Calculated properties

Crystal & System & Method & Remark & Result \\
\hline
an O vacancy with added S near the interface of amorphous Al2O3 on amorphous In3GaZn2O8 & 0.4 Å into the amorphous Al2O3 from interface 1 & HSE06 & one site in one model; a metastable level; the passivant doesn't stay bonded at the defect; its depth differs with its charge; this method missed its lab check & transition level above valence band of amorphous In3GaZn2O8 (+4/+3) 2.09 eV \\
oxygen vacancy near the a-HfO2/a-In3GaZn2O8 interface & d = 0.1 Å from interface 2 into a-HfO2, first shell 2 Hf / 1 Zn & HSE06 & one site in one model; one charge is only metastable; a nearby site is lower; a lower state of another sort isn't counted; a lower structure may be missing; this method missed its lab check & transition level above valence band of amorphous In3GaZn2O8 (+2/0) 3.83 eV; transition level below conduction band of amorphous In3GaZn2O8 (+2/0) -1.56 eV; transition level above valence band of amorphous HfO2 (+2/0) 3.79 eV; transition level below conduction band of amorphous HfO2 (+2/0) 1.76 eV \\